the gas-phase reaction GaMe2(vinyl) → GaMe2 + vinyl | PBE0-D3(BJ) | Ga-C internuclear distance to the outgoing ligand in the undissociated reactant 1.950 Å | total Wiberg-Mayer bond order to the leaving ligand 0.87 | compliance-based force constant of the bond that breaks 241 N/m | net Bader charge on the leaving group in the reactant -0.46 e | vertical bond dissociation energy, electronic energy only 378 kJ/mol
the gas-phase reaction Ga(dmp) → Ga + dmp, dmp: 3-dimethylaminopropyl | PBE0-D3(BJ) | Ga-C internuclear distance to the outgoing ligand in the undissociated reactant 2.073 Å | Ga-N internuclear distance to the outgoing ligand in the undissociated reactant 2.368 Å | total Wiberg-Mayer bond order to the leaving ligand 1.20 | net Bader charge on the leaving group in the reactant -0.47 e | vertical bond dissociation energy, electronic energy only 337 kJ/mol
gas-phase reaction Ga(iBu)3 → Ga(iBu)2 + iBu | PBE0-D3(BJ) | Ga-C internuclear distance to the outgoing ligand in the undissociated reactant 1.976 Å | total Wiberg-Mayer bond order to the leaving ligand 0.86 | compliance-based force constant of the bond that breaks 215 N/m | net Bader charge on the leaving group in the reactant -0.43 e | vertical bond dissociation energy, electronic energy only 341 kJ/mol